When H2 adsorbed on NH$_{2}$/NH-terminated a-Si$_{3}$N$_{4}$ (4.3 and 4.3 groups/nm², respectively) following N–H* + MoF$_{6}$(g) → N–MoF$_{5}$* + HF(g) (1.16 nm² supercell) is calculated with transition-state theory on rev-vdW-DF2//r2SCAN+rVV10 (remark: not checked against measurements; one patch of a glass that a learned potential made; the precursor's own reaction is doubtful; the slab has a lower form), the log10 of the rate constant of molecular desorption in s⁻¹ (150 °C) is 12.6, the log10 of the rate constant of molecular desorption in s⁻¹ (250 °C) is 12.6, the log10 of the rate constant of molecular desorption in s⁻¹ (350 °C) is 12.6 and the log10 of the rate constant of molecular desorption in s⁻¹ (450 °C) is 12.6.
We ran transition-state theory on optB88-vdW//r2SCAN+rVV10 on an inhibitor layer of C6H6 (bound by C6H6 → C6H6*) on bare (0001) face of ruthenium (grafting density 0.6 molecules/nm², 1.57 nm² simulation cell) (remark: r2SCAN+rVV10 missed its lab check on layers' densities and losses) and found that its log10 of the rate constant of molecular desorption in s⁻¹ (150 °C) is -9.4, its log10 of the rate constant of molecular desorption in s⁻¹ (250 °C) is -4.4, its log10 of the rate constant of molecular desorption in s⁻¹ (350 °C) is -1.0 and its log10 of the rate constant of molecular desorption in s⁻¹ (450 °C) is 1.4.
We ran transition-state theory on rev-vdW-DF2//r2SCAN+rVV10 on bis(ethylcyclopentadienyl)ruthenium adsorbed on a full inhibitor layer of trimethoxy(propyl)silane (bound by Si(nPr)(OMe)3 + H* → SiC5H13O2* + CH4O; 2.8 per nm²) on amorphous SiO$_{2}$ with 4.1×10¹⁴ OH/cm² (1.45 nm² supercell) (remark: not checked against measurements; one patch of a glass that a learned potential made; the slab has a lower form; with estimated vibrations) and found that its log10 of the rate constant of molecular desorption in s⁻¹ (150 °C) is 12.6.
We ran transition-state theory on optB88-vdW//r2SCAN+rVV10 on H2 adsorbed on a full inhibitor layer of butanal (bound by butanal → C4H7O* + ½ H2; 4.0 per nm²) on bare (110) face of tungsten (1.48 nm² supercell) (remark: r2SCAN+rVV10 missed its lab check on layers' densities and losses) and found that its log10 of the rate constant of molecular desorption in s⁻¹ (450 °C) is 13.1.